Computed values

Compound; Case; Functional; Remark; ΔE_B(In 1s, initial state) with respect to the pristine-film In average [eV]; ΔE_B(In 1s, initial state) with respect to the same site in the defect-free cell [eV]
InGaZnO4 in a low-density amorphous state at 5.53 g/cm³; "In atom (with a share of the trapped electrons; neighbours O at 2.13, 2.19, 2.20 and 2.31 Å; nearest metal Zn at 2.52 Å; 3.7 Å from the defect) at an O vacancy holding one H (charge -1; as H on metal; the missing O was bonded to 1 In, 2 Ga and 1 Zn; nearest metals Ga at 1.8 Å, In at 2.5 Å, Ga at 2.5 Å, Zn at 2.7 Å and Zn at 2.9 Å)"; DFT-r2SCAN; "not checked against measurements; a learned potential made the glass; it may ionize in a larger cell; metals trap two of the electrons, and in HSE06 such forms are almost never as stable as charge +1; includes a lasting rearrangement of the glass; without the cell's charged background, about 0.2 eV higher per unit of positive charge; with the core hole its sign may differ"; -0.56; -0.42